First-principles data

HSE06 gives calcium on the hafnium site next to interstitial fluorine in m-HfO₂ (remark: Ca_Hf–F_i(-1) can rearrange into a lower defect; the host may rearrange around Ca_Hf–F_i(-1); Ca_Hf–F_i can rearrange into a lower defect; the host may rearrange around Ca_Hf(0); F_i(+1) can rearrange into a lower defect; F_i can rearrange into a lower defect) a pairing energy (positive means attraction) for Fermi level at the host's own trapped hole's level of 0.34 eV.